zinc-blende GeSi, Sn_Si center, ordered structure, neutral charge state, defect concentration 1×10²⁰ cm⁻³
functional: PBEsol (partly with r²SCAN force constants) + T-matrix and Boltzmann transport
remark: the same calculation in r2SCAN missed its lab check; the real, disordered material conducts heat much less well
κL (300 K, defect mass perturbation only): 54.3 W/(m·K)
κ_lat at 300 K with the defect modeled as a pure force-constant perturbation: 88.3 W/(m·K)

CH3C(O)O + O → CH2C(O)O + OH reaction with all species adsorbed on Mo(321)
functional: r²SCAN+rVV10//rev-vdW-DF2
remark: not checked against measurements
ΔEr (each adsorbed species calculated separately): 0.40 eV